DFT results

nitrogen vacancy (V_N) in the vicinity of the Si3N4/GaN(1-100) interface, 3-coordinated site (all Si) in amorphous Si3N4, 1.3 Å away from interface 2 by HISS (remark: one site in one model; a metastable level in HSE06; not converged with the cell's size; the same calculation in HSE06 missed its lab check) => 0/-1 trap level above the GaN valence band edge 4.02 eV
C_N near the SiO2/GaN polar-face interfaces, 3.9 Å into the GaN from its (0001) gallium-face interface with SiO2 (interface 1) by r2SCAN (remark: one site in one model; one charge is only metastable; the same calculation in HSE06 missed its lab check) => +1/0 trap level above the GaN valence band edge -0.17 eV